r²SCAN+rVV10 predicts that VMoC2 (R-3m, #166) has an average DOS within approximately ±0.2 eV of the Fermi level of 0.526 states/eV per atom and a mean carrier speed at the Fermi energy of 5.487 10⁵ m/s.
REBO (force field) predicts that a sheet of MoS2 (-2.4% biaxial strain in its plane) (remark: without LO-TO splitting) has a highest optical phonon frequency at Γ of 506 cm⁻¹.